{"compound": "zincblende InP", "space_group": "No. 216", "system": "point defect B(i), charge +1, no free-carrier scattering, 1e20 defects/cm³, 300 K, relaxation-time approximation", "method": "PBEsol (partly with r2SCAN force constants) + T-matrix and Boltzmann transport", "remark": "the same calculation in r2SCAN missed its lab check on dopants that give free carriers; the defect's scattering is probably a little low", "upper cutoff frequency for 50% of the cumulative phonon thermal conductivity [THz]": 0.86, "phonon MFP at 50% thermal conductivity accumulation [nm]": 400}
{"compound": "wurtzite AlN", "system": "point defect Sb(Al), charge -2, no free-carrier scattering, 1e20 defects/cm³, 300 K, relaxation-time approximation", "method": "r2SCAN + T-matrix and Boltzmann transport", "remark": "this method missed its lab check on dopants that give free carriers; the defect's scattering is probably a little low", "upper cutoff frequency for 50% of the cumulative phonon thermal conductivity [THz]": 5.8, "phonon MFP at 50% thermal conductivity accumulation [nm]": 40}
{"compound": "zincblende SiC", "system": "point defect Cl(i), charge +1, no free-carrier scattering, 1e20 defects/cm³, 300 K, relaxation-time approximation", "method": "HSE06 (partly with r2SCAN force constants) + T-matrix and Boltzmann transport", "remark": "the same calculation in r2SCAN missed its lab check on dopants that give free carriers; the defect's scattering is probably a little low; may not be converged in the phonon mesh; from a small supercell, whose images affect the defect strongly", "upper cutoff frequency for 50% of the cumulative phonon thermal conductivity [THz]": 2.3, "phonon MFP at 50% thermal conductivity accumulation [nm]": 2300}
{"compound": "diamond (C)", "system": "point defect Zn(i), charge +2, no free-carrier scattering, 1e20 defects/cm³, 300 K, relaxation-time approximation", "method": "PBEsol (partly with r2SCAN force constants) + T-matrix and Boltzmann transport", "remark": "the same calculation in r2SCAN missed its lab check on dopants that give free carriers; may not be converged in the phonon mesh; from a small supercell, whose images affect the defect strongly", "upper cutoff frequency for 50% of the cumulative phonon thermal conductivity [THz]": 9.8, "phonon MFP at 50% thermal conductivity accumulation [nm]": 110}